Computed values

We ran DFT (PBEsol) on MgNb2O6 (magnesium metaniobate) (Pbcn) (shear strain of +0.75% between the [100] and [010] directions) (remark: doubtful) and found that its CBM effective mass is 3.04 m0.

When SrBi2O6 (P-31m) is calculated with DFT (PBEsol), the lowest Γ-point phonon frequency excluding acoustic modes (imaginary reported as negative) is 81.73 cm⁻¹, the one-third of the trace of the high-frequency dielectric tensor is 4.470 and the isotropically averaged refractive index n(λ → ∞) is 2.114.

When ZrTaCu2 (Pmma) is calculated with PET-OMat-S (machine-learned potential), the bulk modulus B is 142 GPa.

When ordered Na1.5Li1.5Bi (P3m1) is calculated with DFT (PBE), the average volume per atom is 26.4 Å3/atom.